Calculated properties

Q: What does transition-state theory on r²SCAN+rVV10 give for the reaction [C4H9O3P]H* + MoO2Cl2 → [C4H9O3P]MoOCl2(OH)* at a full inhibitor layer of butylphosphonic acid (bound by BuPO3H2 → PC4H10O3* + ½ H2; 5.4 per nm²), less one molecule per cell, on bare W(110) (1.48 nm² cell, gas at 10 Pa) (remark: not checked against measurements; from a constrained structure, not a true saddle; its electronic state is in doubt; other bonds change too; the reference layer relaxed to a lower form; the top may be a constrained point on the way into the layer; with estimated vibrations)?
A: The log10 of the rate constant of the reverse reaction in s⁻¹ at 400 °C is -2.7.

Q: What does transition-state theory on rev-vdW-DF2//r²SCAN+rVV10 give for the reaction Hf(NMe2)4 → C8H23HfN4* + H* (by C-H scission; Hf(NMe2)4 = tetrakis(dimethylamido)hafnium) at a full inhibitor layer of methanethiol (bound by MeSH → CH3S* + ½ H2; 6.1 per nm²), less one molecule per cell, on bare Cu(111) (1.48 nm² cell, gas at 10 Pa) (remark: not checked against measurements; a product has no bond to the surface, and might desorb; the inhibitors move aside, over an unknown barrier; with estimated vibrations)?
A: The log10 of the rate constant of the reverse reaction in s⁻¹ at 250 °C is 11.6.

Task: estimate the transition-state theory on rev-vdW-DF2//r²SCAN+rVV10 result for the reaction HBpin → B(pin)* + H* (HBpin = pinacolborane) on clean Ru(0001) (lateral cell area 1.01 nm², under 10 Pa of gas) (remark: this method missed its lab check on sticking probabilities; a higher saddle may lie on the way).
Answer: log10 of the rate constant of the reverse reaction in s⁻¹ at 250 °C 11.7 and log10 of the reaction probability per impingement at T = 250 °C 0.0

Task: estimate the transition-state theory on optB88-vdW//r²SCAN+rVV10 result for the reaction [CH3S]* + Ru(tmm)(CO)3 → [CH3S]Ru(tmm)(CO)2* + CO (Ru(tmm)(CO)3 = tricarbonyl(trimethylenemethane)ruthenium) at a full inhibitor layer of methanethiol (bound by MeSH → CH3S* + ½ H2; 6.2 per nm²) on clean TiN (100) facet (lateral cell area 1.78 nm², under 10 Pa of gas) (remark: not checked against measurements; an unconfirmed saddle; its electronic state is in doubt; with estimated vibrations).
Answer: log10 of the rate constant of the reverse reaction in s⁻¹ at 250 °C 9.5